DFT results

Compound, Symmetry, Case, Method, Remark, Result
tetragonal (P42/nmc) HfO2 with Sc on 12.5% of the cation sites and F on 6.25% of the anion sites, -, "stress-free, one quasi-random Hf28Sc4O60F4 cell", DFT (LDA), "the same calculation in r2SCAN+rVV10 missed its lab check; the tetragonal cell is distorted, and is tetragonal only on average", mean static permittivity (at fixed strain) 26.0; lowest principal static permittivity (at fixed strain) 19.8; middle principal static permittivity (at fixed strain) 27.6; highest principal static permittivity (at fixed strain) 30.7
F-for-O substitution in amorphous In-Zn oxide with 1 In to every 3 Zn, -, "O site with initial bond lengths O–Zn 1.98, 2.03, 2.04 Å and O–In 2.06 Å, Fermi level at the CBM, chemical potentials from ½F₂ and ½O₂", HISS, a learned potential made the glass; not checked against measurements; one site in one model, formation energy (charge +1) -1.35 eV
gas-phase reaction AlMe2(OtBu) → AlMe2(OH) + Me2C=CH2, -, -, transition-state theory on CCSD(T)//PBE0-D3(BJ), not checked against measurements, log10 of the high-pressure rate constant in s⁻¹ (200 °C) -15.3; log10 of the high-pressure rate constant in s⁻¹ (300 °C) -10.3; log10 of the high-pressure rate constant in s⁻¹ (400 °C) -6.7
gaseous GeH3Et, -, -, PBE0-D3(BJ), -, Ge-H distance (centre to ligand) 1.532 Å; Ge-C distance (centre to ligand) 1.953 Å; intrinsic atomic orbital charge on the central Ge 0.49 e; Bader charge on the central Ge 1.41 e
HfO₂ in non-crystalline form, -, "one N2 molecule, bottleneck of one cell, d(center–nearest atom) = 1.35 Å in the unperturbed host, guest–host d_min = 2.12 Å for N···O", PBE0-D3(BJ) on r2SCAN+rVV10 geometries, "not checked against measurements; a learned potential made the glass; bonds of the glass change; for the intact gas, which may also react with the glass; the gas reacts beyond the saddle; a lower path may be missing", "barrier to permeation (highest point of the easiest path through the glass, relative to the free gas) 6.43 eV; barrier to diffusion (highest point of the easiest path through the glass, relative to the lowest site) 4.62 eV"
Ho-doped monoclinic Hf₀.₅Zr₀.₅O₂ (P21/c) with Ho on 6.25% of cation sites and charge-compensating vacancies on 1.56% of O sites, -, "fully relaxed, single Hf₁₅Zr₁₅Ho₂O₆₃ SQS", DFT (PBEsol), not checked against measurements, mean optical permittivity 5.03
alpha-quartz SiO2, P3221, "C on Si's site next to interstitial Cu, in its lowest form at each charge", DD-r2SCAN, the supercell may bias an open shell's anisotropy; not checked against measurements, "lowest principal value of the elastic dipole (positive if it expands the crystal) (charge +2, Fermi level at the valence band top) -9.8 eV; middle principal value of the elastic dipole (positive if it expands the crystal) (charge +2, Fermi level at the valence band top) -5.9 eV; highest principal value of the elastic dipole (positive if it expands the crystal) (charge +2, Fermi level at the valence band top) 6.9 eV"
free pair of neutral iridium and platinum atoms, -, "lowest state identified, spin-unrestricted SCF", scalar-relativistic r2SCAN, -, expectation value of S² (0.45 Å apart) 0.76; expectation value of S² (0.5 Å apart) 0.75; expectation value of S² (0.6 Å apart) 0.75; expectation value of S² (0.7 Å apart) 1.68; expectation value of S² (0.8 Å apart) 3.76; expectation value of S² (0.9 Å apart) 3.76
"Cu2O(100) with 5.6 bridging OH per nm² (a model of copper's native oxide), carrying the product of O-H* + RuO4 → O-RuO3(OH)*", -, "reaction RuO3(OH)* + H2 → RuHO2(OH)2*, 1.43 nm² cell", HSE06-D3(BJ)//r2SCAN+rVV10, not checked against measurements; its electronic state is in doubt; the precursor's own reaction is doubtful, reaction energy (from the separated reactants to the adsorbed products) -0.27 eV
antiparallel bilayer of InSe midway between AbbA BaaB and AbbA CbbC stacking, -, "site order: bottom to top, uppercase = anion", HSE06-D3(BJ) on r2SCAN+rVV10 geometries, "not checked against measurements; sensitive to the layer spacing, which this method didn't relax", energy relative to AbbA BaaB stacking 23.46 meV per unit cell
ZrO₂ (polar orthorhombic Pca2₁) doped with Gd on 6.25% of the cation sublattice and charge-balanced by vacancies on 1.56% of O sites, -, "biaxially strained (-1%) (001) film, single Zr₃₀Gd₂O₆₃ SQS, coherent polarization reversal through the tetragonal structure", DFT (LDA), not checked against measurements, "switching barrier 23.5 meV per formula unit; energy of the reversed state relative to the start, with the dopants left in place 17.8 meV per formula unit; spontaneous polarization (half the charge switched along c) 49.7 μC/cm²"
the gas-phase ligand exchange SnCl4 + Al(CH3)3 → Sn(CH3)Cl3 + Al(CH3)2Cl, -, -, ωB97X-D3(BJ), -, Sn-Cl distance (reacting bond in the first reactant) 2.28 Å; Sn-Cl Mayer bond order (reacting bond in the first reactant) 1.04; Hirshfeld charge on the Sn in the first reactant 0.56 e; Al-C distance (reacting bond in the second reactant) 1.96 Å; Al-C Mayer bond order (reacting bond in the second reactant) 1.05; Hirshfeld charge on the Al in the second reactant 0.59 e